{"compound": "amorphous In-Ga-Zn-O (In:Ga:Zn = 2:1:1)", "system": "O atom (bonded to 2 In and 1 Ga; 3.47 Å from the defect) at interstitial H (charge -1; as H on metal; nearest metals Zn at 1.6 Å, Zn at 1.7 Å, In at 2.6 Å, Ga at 2.9 Å and Zn at 3.2 Å)", "method": "r2SCAN meta-GGA", "remark": "not checked against measurements; a learned potential made the glass; usually not the lowest form at this charge; includes a lasting rearrangement of the glass; without the cell's charged background, about 0.2 eV higher per unit of positive charge; with the core hole its sign may differ", "initial-state O 1s binding-energy shift (relative to its element's mean in the defect-free film) [eV]": 0.58, "initial-state O 1s binding-energy shift (relative to the same atom without the defect) [eV]": 0.14}
{"compound": "gaseous Al(CF3)Cl⁺", "system": "singlet, rearranged, cation of: chloro(trifluoromethyl)aluminium", "method": "ωB97X-D3(BJ)", "Hirshfeld charge on the Al atom [e]": 0.81, "Hirshfeld charge on the Cl atom [e]": -0.05}
{"compound": "amorphous In-Ga-Zn oxide (In:Ga:Zn = 2:2:1)", "system": "Ga atom (bonded to 4 O at 1.81 to 1.86 Å), defect-free, quenched sample 8", "method": "LAK on r²SCAN geometries", "remark": "such values missed their lab check; a learned potential made the glass", "quadrupole coupling C_Q of ⁷¹Ga [MHz]": 10.4}
{"compound": "gas-phase ligand exchange NiCp2 + AlH3 → NiHCp + AlH2Cp", "method": "transition-state theory with Eckart tunneling on ωB97M-V//ωB97X-D3(BJ)", "remark": "not checked against measurements; in ωB97M-V at 300 °C it's limited by the products' separation, so only an upper bound; overstated, as the saddle lies below the reactants", "log10 of the rate constant in cm³ molecule⁻¹ s⁻¹ (100 °C, high-pressure limit)": -18.2, "log10 of the rate constant in cm³ molecule⁻¹ s⁻¹ (200 °C, high-pressure limit)": -15.7, "log10 of the rate constant in cm³ molecule⁻¹ s⁻¹ (300 °C, high-pressure limit)": -14.1, "log10 of the rate constant in cm³ molecule⁻¹ s⁻¹ (400 °C, high-pressure limit)": -13.3}
{"compound": "monoclinic HfZrO4", "space_group": "Pc", "system": "C_O-H_i complex, polar orthorhombic phase, Hf and Zr in alternate (001) planes, charge -3, at a 4-fold site of O, C1 symmetry, local vibrational mode: the 3rd highest of 4", "method": "PBEsol at r²SCAN's lattice", "remark": "the structure may be metastable in r2SCAN", "harmonic wavenumber [cm-1]": 1004}
{"compound": "amorphous InGaZnO4 (a-InGaZnO4)", "system": "O atom (bonded to 2 In and 1 Zn at 1.91 to 2.06 Å), defect-free, melt-quenched sample 1", "method": "r2SCAN meta-GGA", "remark": "such values missed their lab check; a learned potential made the glass", "quadrupole coupling C_Q of ¹⁷O [MHz]": 6.15, "field-gradient asymmetry η": 0.20}
{"compound": "4H-SiC", "system": "H_i-O_i complex, 4H phase, q = +1, C lattice site with 4 C–Si distances of 1.88–1.90 Å", "method": "r2SCAN meta-GGA", "remark": "such values missed their lab check", "initial-state C 1s binding-energy shift from the perfect crystal (one atom 0.8 Å from the defect's centre) [eV]": 1.94, "initial-state C 1s binding-energy shift from the perfect crystal (mean over 2 atoms 2.5 Å from the defect's centre) [eV]": 0.64, "initial-state C 1s binding-energy shift from the perfect crystal (mean over 3 atoms 3.0 Å from the defect's centre) [eV]": 0.25, "initial-state C 1s binding-energy shift from the perfect crystal (mean over 2 atoms 3.1 Å from the defect's centre) [eV]": 0.61, "initial-state C 1s binding-energy shift from the perfect crystal (mean over 2 atoms 3.5 Å from the defect's centre) [eV]": 0.41, "initial-state C 1s binding-energy shift from the perfect crystal (one atom 3.7 Å from the defect's centre) [eV]": 0.86}
{"compound": "the C54 TiSi2(001) / CsCl-type IrAl(110) junction", "system": "listed from the bottom up, matched at 5:8 surface cells, strained by up to 1.2%, each crystal's close-packed rows turned from the last one's by 23°, with a the shortest axis and c the longest", "method": "r2SCAN meta-GGA", "remark": "this method missed its lab check; an idealized interface; it has moments that may be an artifact", "work of adhesion (between the lower TiSi2 and the upper IrAl) [J/m²]": 2.93}